Simulation summary

We ran DFT-r2SCAN on LaYAgGa [#216] and found that its interband ε2 (0.5 eV) is 31, its interband ε2 (0.75 eV) is 69, its interband ε2 (1 eV) is 32, its interband ε2 (1.25 eV) is 27, its interband ε2 (1.5 eV) is 24 and its interband ε2 (2 eV) is 16.
When La₂(HPO₃)₃·H₂O [#15] is calculated with r2SCAN shifted to the HSE06 gap, the onset of direct absorption at 1 per μm is 7.26 eV, the theoretical onset above band gap is 0.02 eV, the onset of direct absorption at 10 per μm is 7.70 eV, the direct absorption at 589 nm is 0.00 per μm and the efficiency of an ideal solar cell 0.5 μm thick by direct absorption is 0.0 %.
When La₅Zn₂Al [#140] is calculated with DFT-r2SCAN, the mean Bader basin volume (La) is 28.8 Å³, the mean Bader basin volume (Zn) is 28.9 Å³ and the mean Bader basin volume (Al) is 36.4 Å³.
We ran r2SCAN with spin–orbit coupling on ZrGeO₄ [#88] and found that its valence spin splitting is 0.00 meV, its valence spin splitting coefficient α is 0.00 eV Å, its conduction spin splitting is 0.00 meV and its conduction spin splitting coefficient α is 0.00 eV Å.
When Na₂CaCdF₆ [#14] is calculated with DFT-r2SCAN, the electron density of states mass is 0.60 m_e, the effective density of conduction states at 300 K is 1.2e+19 per cm³, the distance to the next conduction band is 1.52 eV, the hole mass is 5.9 m_e, the hole density of states mass is 9.7 m_e and the effective density of valence states at 300 K is 7.5e+20 per cm³.
When BaInAlTe4 [P4/nbm] is calculated with r2SCAN with spin–orbit coupling, the r2SCAN gap with the coupling is 1.05 eV.
We ran DFT-r2SCAN on Ba₅Mg₄Ag₄ [#87] and found that its mean Bader charge (Ba) is 0.93 e, its mean Bader charge (Mg) is 0.83 e and its mean Bader charge (Ag) is -2.00 e.
When Ni2Pt [Immm] is calculated with DFT-r2SCAN, the mean Bader charge (Ni) is 0.28 e and the mean Bader charge (Pt) is -0.55 e.
When Y2BiAs [R-3m] is calculated with r2SCAN+rVV10, the mean Bader basin volume (Y) is 16.5 Å³, the mean Bader basin volume (Bi) is 42.1 Å³ and the mean Bader basin volume (As) is 35.3 Å³.
We ran DFT-r2SCAN on Ti₂Pd₂Cu₂GaAl [#115] and found that its states at the Fermi level per eV per atom of its element (Ti 3d) is 1.05, its states at the Fermi level per eV per atom of its element (Pd 4d) is 0.17, its states at the Fermi level per eV per atom of its element (Cu 3d) is 0.16, its states at the Fermi level per eV per atom of its element (Ga 4s) is 0.014, its states at the Fermi level per eV per atom of its element (Ga 4p) is 0.21 and its states at the Fermi level per eV per atom of its element (Al 3p) is 0.26.
When Y₂Pt₄AgGa₃ [#115] is calculated with DFT-r2SCAN, the formation energy is -0.93 eV per atom.
When the 121Sb Mössbauer spectrum of Rb3Au3Sb2 [R-3m] is calculated with r2SCAN+rVV10, the isomer shift against InSb (Sb) is 0.82 mm/s, the quadrupole coupling (Sb) is -0.52 mm/s, the field gradient Vzz (Sb) is 1.19 ×10²¹ V/m² and the field gradient's asymmetry (Sb) is 0.00.